Computed values

amorphous SiO2 surface at a coverage of 4.1 F atoms per nm², N atom (bonded to 3 H, and to Si of the surface; donating an H bond to F) of intact adsorbed NH3, 0.69 nm⁻² coverage by r2SCAN ΔSCF on r2SCAN+rVV10 geometries (remark: not checked against measurements; one small patch, and a learned potential made the glass; the surface is metastable, as it has a lower form) -> N 1s BE shift from N with 3 bonded H neighbors in NH3 vapor 1.87 eV, N 1s initial-state shift vs. N bound to 3 H in NH3(g) 3.05 eV, N 1s core-level shift minus its initial-state part, relative to N bonded to 3 H in gas-phase NH3 -1.18 eV
hydroxylated α-Al2O3(0001) slab carrying 5.1 terminal OH and 5.1 bridging OH groups per square nanometre, reaction O-H* + MgCp2 → O-Mg(C5H5)* + CpH (first ligand exchange), calculated in a cell of 1.37 square nanometers by r2SCAN+rVV10 (remark: not checked against measurements; other bonds change too) -> ΔE_rxn (separated reactants → separated products) -1.01 eV, reaction energy ΔE_r before product desorption, referenced to the separated reactants -1.84 eV, desorption energy E_des of the gaseous product 0.83 eV
cubic GaAs [F-43m], beryllium interstitial at the As-core 90-degree Shockley partial, Burgers vector 1/6⟨112⟩, line along ⟨110⟩, glide plane (111), core structure: glide set, with the double-period reconstruction, one defect per 16.0 Å of line by HSE06 on r2SCAN geometries (remark: the same calculation in r2SCAN missed its lab check in Si) -> binding energy to the dislocation in charge state 0 (positive = attractive) 1.65 eV
ZnTe:Al (F-43m, N_Al = 2.8×10²⁰ cm⁻³, 1.56% of Zn sites), periodic doping, neutral charge state, lattice vectors held at pristine r2SCAN+rVV10 values, SOC off by TASK on r2SCAN geometries (remark: not checked against measurements) -> number of conduction electrons per impurity atom 1
monoclinic HfO2 [P21/c], Sr on Hf's site next to interstitial Li, net spin 0 μB at charge +1 and 1 μB at charge 0 by HSE06 (remark: one charge is never the lowest (negative U); the carrier changes its orbital on the way; one vibration describes it poorly; the host also self-traps holes; such barriers missed their lab check, and real ones can be far lower) -> classical h⁺ capture barrier (CCD curve crossing, q_initial = 0) 1.18 eV
AlN, Re on the Al site, total magnetic moment 1 μB for q = -1 and 0 μB for q = -2, metastable configuration at q = -1 by DD-r2SCAN (remark: a lower electronic state was found) -> (2-/1-) double acceptor level above the valence band 5.22 eV, (2-/1-) double acceptor level below the conduction band 1.43 eV
2H-WSe2 (P63/mmc) with V on 12.5% of the W sites (2.0×10²¹ cm⁻³), bulk layered crystal, periodic array of neutral dopants, at the undoped r2SCAN+rVV10 lattice, no spin-orbit coupling by TASK on r2SCAN+rVV10 geometries (remark: not checked against measurements) -> energy of the conduction-band valley at fractional position 0.25 along the K→H line relative to the conduction-band minimum, undoped host 0.096 eV, change on doping of the conduction-band valley energy at 0.25 from K to H relative to E_C -0.057 eV, K valley depth below the valence band maximum (undoped host) 0.222 eV, variation with doping of the valence-band valley depth at K below the VB maximum 0.100 eV
Ruddlesden-Popper Sr3Ti2O7, (001) film at +0.5% biaxial strain, space group I4/mmm, the ideal Ruddlesden-Popper cell's axes a ≤ b by LDA (remark: the same calculation in r2SCAN+rVV10 missed its lab check; r2SCAN+rVV10 missed a lab check of how strain shifts anatase's soft mode) -> a-axis soft-mode contribution normalized to the a-axis ionic dielectric constant 0.58, soft-mode fraction of the ionic dielectric constant along b 0.58
4H-SiC, Mg on the Si site adjacent to Ti on the Si site, 4H polytype, charge 0, spin 1, on the quasi-cubic site of Si and the quasi-cubic site of Si, about C1 symmetry, nucleus: Ti with 4 C at 1.91 to 2.03 Å, part of the defect, 4.98 Å from the atom with the most spin by DD-PBE0 on HSE06 geometries (remark: transition-metal guests' couplings missed their lab check; the ground state is unsure; much of the isotropic part may be the PAW potential's error; the orbital term is left out, and may be large) -> isotropic hyperfine parameter a for ⁴⁷Ti 0.60 MHz
Si substituting for Ga near the Si3N4/Al0.25Ga0.75N interfaces on both polar faces, 1.5 Å into Al0.25Ga0.75N from interface 2, N-face Al0.25Ga0.75N (000-1) / Si3N4, 4-fold N coordination by r2SCAN (remark: one site in one model; shallow levels aren't counted) -> stable charge state across the Al0.25Ga0.75N band gap 1 e
vacancy on an O site near the interface of SiO2 with polar-face 4H-SiC (structure model 3), 0.6 Å into the amorphous SiO2 from interface 2, the C face, (000-1), of 4H-SiC against SiO2, total charge 0, reaction: Si-C + H2 → Si-H + H-C by HISS + transition-state theory with a kT/h prefactor (remark: one path at one site in one model; may include a change elsewhere in the stack; not checked against measurements) -> lg(k_f/s⁻¹), ZPE-corrected, at 125 °C -25.3, lg(k_f/s⁻¹), ZPE-corrected, at 400 °C -9.4, log10(k_rev/s⁻¹) with zero-point energy correction at 125 °C -18.5, log10(k_rev/s⁻¹) with zero-point energy correction at 400 °C -5.4
GaN, Ge on the Ga site adjacent to In on the Ga site, charge +1, atom: In with 4 N at 2.09 to 2.14 Å, part of the defect by PBEsol ΔSCF on r2SCAN geometries (remark: such values missed their lab check, which had only other elements) -> In 3d BE shift referenced to the indium-on-gallium defect with charge 0 0.47 eV
H at an interstitial site in amorphous In-Ti oxide (In:Ti = 5:1 at. ratio), sample #6, 155 atoms by DD-PBE0 (remark: a learned potential made the glass; the activation energy is too high, to judge by measurements on In-Ga-Zn oxides) -> migration energy for long-range transport measured from the global-minimum site, charge state +1 1.42 eV
cubic C [Fd-3m], Al substitutional adjacent to a B substitutional, charge +1, spin 1/2, about Cs symmetry, nucleus: C with 4 C at 1.53 to 1.55 Å, 2.37 Å from the atom with the most spin by DD-PBE0 on HSE06 geometries (remark: probably depends on the cell's size) -> isotropic ¹³C hyperfine coupling constant 9.38 MHz, b(¹³C) (where A∥ = a + 2b) 4.44 MHz, spin-up minus spin-down electron count in the atom's Voronoi cell 0.030 electrons
elementary step SiH3N(CH3)2* → N(CH3)2* + SiH3* on the Si-terminated tetragonal MoSi2(112) slab bearing 8.1 CO species per nm², 1.24 nm² of surface per periodic cell by rev-vdW-DF2 (remark: this method missed its lab check on clean surfaces' barriers; the layer has a lower arrangement that the search missed; the surface itself rearranges; counts from the reactant's rearranged layer; the top may be too high, as its layer is in a higher form than the reactant's; may include a further rebuilding of the surface) -> transition-state energy relative to the gas-phase reactant 1.93 eV
HfC [Fm-3m], Pt on Hf's site by r2SCAN (remark: not checked against measurements) -> heat of solution of platinum (references: bulk Pt and bulk Hf) 5.24 eV